DFT results

According to HSE06 on r2SCAN geometries, an O atom (bonded to 2 In and 1 Zn; 2.02 Å from the defect) at an O vacancy (charge 0; the missing O was bonded to 3 In and 1 Zn; nearest metals In at 1.7 Å, Zn at 2.0 Å, In at 2.5 Å, In at 2.9 Å and In at 2.9 Å) in low-density a-InGaZnO4 model with ρ = 5.53 g·cm⁻³ (remark: such values missed their lab check; a learned potential made the glass) has a quadrupole coupling C_Q of ¹⁷O of 4.80 MHz.
According to r2SCAN with semicore states, an O atom (bonded to 3 In and 1 Zn at 1.92 to 2.30 Å) in amorphous multicomponent oxide with In, Ga and Zn cations in a mole ratio of 4:1:1 (quenched structure 2, no defects) (remark: such values missed their lab check; a learned potential made the glass) has a quadrupole coupling C_Q of ¹⁷O of -0.90 MHz.
According to HSE06 on r2SCAN geometries, an O atom (bonded to 2 In and 2 Zn; 3.69 Å from the defect) at interstitial H (charge -1; as a hydroxyl; nearest metals Zn at 2.4 Å, Zn at 2.6 Å, In at 2.7 Å, In at 2.7 Å and Zn at 2.8 Å) in amorphous multicomponent oxide with In, Ga and Zn cations in a mole ratio of 2:1:3 (remark: such values missed their lab check; a learned potential made the glass; it may ionize in a larger cell; metals trap two of the electrons, and in HSE06 such forms are almost never as stable as charge +1; includes a lasting rearrangement of the glass) has a quadrupole coupling C_Q of ¹⁷O of 3.50 MHz.
According to r2SCAN with semicore states, an O atom (bonded to 1 In, 2 Ga and 1 Zn at 1.84 to 2.24 Å) in amorphous In-Ga-Zn oxide (In:Ga:Zn = 2:2:1) (defect-free, quenched sample 8) (remark: such values missed their lab check; a learned potential made the glass) has a quadrupole coupling C_Q of ¹⁷O of -3.05 MHz.